C2CaO4 [#53], holes; HSE06 + spin-orbit coupling (remark: The holes are so heavy that they may hop rather than move in bands, which the calculation assumes); thermoelectric power (TEP) at 300 K with doping of 1e+18 per cubic centimetre 746 μV/K; thermoelectric power (TEP) at 300 K with doping of 1e+19 per cubic centimetre 548 μV/K; thermoelectric power (TEP) at 300 K with doping of 1e+20 per cubic centimetre 350 μV/K; thermoelectric power (TEP) at 300 K with doping of 1e+21 per cubic centimetre 153 μV/K
B3H12Li2Rb [#180], electrons; HSE06 + spin-orbit coupling; thermoelectric power (TEP) at 300 K with doping of 1e+18 per cubic centimetre -413 μV/K; thermoelectric power (TEP) at 300 K with doping of 1e+19 per cubic centimetre -219 μV/K; thermoelectric power (TEP) at 300 K with doping of 1e+20 per cubic centimetre -67 μV/K; thermoelectric power (TEP) at 300 K with doping of 1e+21 per cubic centimetre -12 μV/K
As4GeHg2Si [#82], holes; r2SCAN + spin-orbit coupling (remark: The undoped crystal's own electrons and holes change the coefficient by 10 μV/K or more up to 10¹⁹ per cm³ at 300 K, up to 10¹⁹ at 600 K and up to 10²⁰ at 900 K, and the second set's often at heavier doping and lower temperature too. Those values, of which some even have their sign reversed, hang on the gap, and on giving electrons and holes the same relaxation time. r2SCAN usually makes a gap too narrow); thermoelectric power (TEP) at 300 K with doping of 1e+18 per cubic centimetre 26 μV/K; thermoelectric power (TEP) at 300 K with doping of 1e+19 per cubic centimetre 173 μV/K; thermoelectric power (TEP) at 300 K with doping of 1e+20 per cubic centimetre 90 μV/K; thermoelectric power (TEP) at 300 K with doping of 1e+21 per cubic centimetre 40 μV/K
IrO6Y3 [#148], holes; HSE06 + spin-orbit coupling (remark: The holes are so heavy that they may hop rather than move in bands, which the calculation assumes); thermoelectric power (TEP) at 300 K with doping of 1e+18 per cubic centimetre 764 μV/K; thermoelectric power (TEP) at 300 K with doping of 1e+19 per cubic centimetre 565 μV/K; thermoelectric power (TEP) at 300 K with doping of 1e+20 per cubic centimetre 366 μV/K; thermoelectric power (TEP) at 300 K with doping of 1e+21 per cubic centimetre 156 μV/K
gamma-NOTa, electrons; r2SCAN + spin-orbit coupling; thermoelectric power (TEP) at 300 K with doping of 1e+18 per cubic centimetre -617 μV/K; thermoelectric power (TEP) at 300 K with doping of 1e+19 per cubic centimetre -420 μV/K; thermoelectric power (TEP) at 300 K with doping of 1e+20 per cubic centimetre -226 μV/K; thermoelectric power (TEP) at 300 K with doping of 1e+21 per cubic centimetre -67 μV/K
SbTe [#164], electrons; r2SCAN + spin-orbit coupling (remark: The undoped crystal's own electrons and holes change the coefficient by 10 μV/K or more up to 10¹⁹ per cm³ at 300 K, up to 10²⁰ at 600 K and up to 10²⁰ at 900 K, and the second set's often at heavier doping and lower temperature too. Those values, of which some even have their sign reversed, hang on the overlap, and on giving electrons and holes the same relaxation time. r2SCAN can close a real gap. HSE06 gives these bands no gap); thermoelectric power (TEP) at 300 K with doping of 1e+18 per cubic centimetre 71 μV/K; thermoelectric power (TEP) at 300 K with doping of 1e+19 per cubic centimetre 63 μV/K; thermoelectric power (TEP) at 300 K with doping of 1e+20 per cubic centimetre -44 μV/K; thermoelectric power (TEP) at 300 K with doping of 1e+21 per cubic centimetre -42 μV/K
I7Nb3Te [#156], holes; HSE06 + spin-orbit coupling; thermoelectric power (TEP) at 300 K with doping of 1e+18 per cubic centimetre 524 μV/K; thermoelectric power (TEP) at 300 K with doping of 1e+19 per cubic centimetre 330 μV/K; thermoelectric power (TEP) at 300 K with doping of 1e+20 per cubic centimetre 167 μV/K; thermoelectric power (TEP) at 300 K with doping of 1e+21 per cubic centimetre 96 μV/K
Mg2Sb2Yb [#164], holes; r2SCAN + spin-orbit coupling (remark: The undoped crystal's own electrons and holes change the coefficient by 10 μV/K or more up to 10²¹ per cm³ at 300 K, up to 10²¹ at 600 K and up to 10²¹ at 900 K, and the second set's often at heavier doping and lower temperature too. Those values, of which some even have their sign reversed, hang on the overlap, and on giving electrons and holes the same relaxation time. r2SCAN can close a real gap. HSE06 gives these bands a gap of 0.65 eV; The holes are so heavy that they may hop rather than move in bands, which the calculation assumes); thermoelectric power (TEP) at 300 K with doping of 1e+18 per cubic centimetre -62 μV/K; thermoelectric power (TEP) at 300 K with doping of 1e+19 per cubic centimetre -62 μV/K; thermoelectric power (TEP) at 300 K with doping of 1e+20 per cubic centimetre -64 μV/K; thermoelectric power (TEP) at 300 K with doping of 1e+21 per cubic centimetre -74 μV/K
N6ScW2Y [#15], electrons; HSE06 + spin-orbit coupling; thermoelectric power (TEP) at 300 K with doping of 1e+18 per cubic centimetre -583 μV/K; thermoelectric power (TEP) at 300 K with doping of 1e+19 per cubic centimetre -385 μV/K; thermoelectric power (TEP) at 300 K with doping of 1e+20 per cubic centimetre -194 μV/K; thermoelectric power (TEP) at 300 K with doping of 1e+21 per cubic centimetre -57 μV/K
Cl3CsCu2 [#63], holes; r2SCAN + spin-orbit coupling (remark: The holes are so heavy that they may hop rather than move in bands, which the calculation assumes); thermoelectric power (TEP) at 300 K with doping of 1e+18 per cubic centimetre 748 μV/K; thermoelectric power (TEP) at 300 K with doping of 1e+19 per cubic centimetre 550 μV/K; thermoelectric power (TEP) at 300 K with doping of 1e+20 per cubic centimetre 353 μV/K; thermoelectric power (TEP) at 300 K with doping of 1e+21 per cubic centimetre 169 μV/K
Nb3O24P6Rh [#146], electrons; HSE06 + spin-orbit coupling (remark: The electrons are so heavy that they may hop rather than move in bands, which the calculation assumes); thermoelectric power (TEP) at 300 K with doping of 1e+18 per cubic centimetre -723 μV/K; thermoelectric power (TEP) at 300 K with doping of 1e+19 per cubic centimetre -525 μV/K; thermoelectric power (TEP) at 300 K with doping of 1e+20 per cubic centimetre -326 μV/K; thermoelectric power (TEP) at 300 K with doping of 1e+21 per cubic centimetre -127 μV/K
CaO8V2Zr [#119], electrons; r2SCAN + spin-orbit coupling; thermoelectric power (TEP) at 300 K with doping of 1e+18 per cubic centimetre -492 μV/K; thermoelectric power (TEP) at 300 K with doping of 1e+19 per cubic centimetre -296 μV/K; thermoelectric power (TEP) at 300 K with doping of 1e+20 per cubic centimetre -122 μV/K; thermoelectric power (TEP) at 300 K with doping of 1e+21 per cubic centimetre -32 μV/K
CaSnSr [#62], electrons; HSE06 + spin-orbit coupling; thermoelectric power (TEP) at 300 K with doping of 1e+18 per cubic centimetre -362 μV/K; thermoelectric power (TEP) at 300 K with doping of 1e+19 per cubic centimetre -177 μV/K; thermoelectric power (TEP) at 300 K with doping of 1e+20 per cubic centimetre -84 μV/K; thermoelectric power (TEP) at 300 K with doping of 1e+21 per cubic centimetre -38 μV/K
SeTeZn2 [#8], electrons; r2SCAN + spin-orbit coupling; thermoelectric power (TEP) at 300 K with doping of 1e+18 per cubic centimetre -229 μV/K; thermoelectric power (TEP) at 300 K with doping of 1e+19 per cubic centimetre -79 μV/K; thermoelectric power (TEP) at 300 K with doping of 1e+20 per cubic centimetre -25 μV/K
ScSiTe3 [#162], holes; r2SCAN + spin-orbit coupling (remark: The undoped crystal's own electrons and holes change the coefficient by 10 μV/K or more up to 10¹⁸ per cm³ at 600 K and up to 10¹⁹ at 900 K, and the second set's often at heavier doping and lower temperature too. Those values hang on the gap, and on giving electrons and holes the same relaxation time. r2SCAN usually makes a gap too narrow. HSE06 gives these bands a gap of 0.97 eV); thermoelectric power (TEP) at 300 K with doping of 1e+18 per cubic centimetre 427 μV/K; thermoelectric power (TEP) at 300 K with doping of 1e+19 per cubic centimetre 241 μV/K; thermoelectric power (TEP) at 300 K with doping of 1e+20 per cubic centimetre 108 μV/K; thermoelectric power (TEP) at 300 K with doping of 1e+21 per cubic centimetre 30 μV/K
cobaltite (AsCoS), holes; HSE06 + spin-orbit coupling; thermoelectric power (TEP) at 300 K with doping of 1e+18 per cubic centimetre 581 μV/K; thermoelectric power (TEP) at 300 K with doping of 1e+19 per cubic centimetre 384 μV/K; thermoelectric power (TEP) at 300 K with doping of 1e+20 per cubic centimetre 201 μV/K; thermoelectric power (TEP) at 300 K with doping of 1e+21 per cubic centimetre 72 μV/K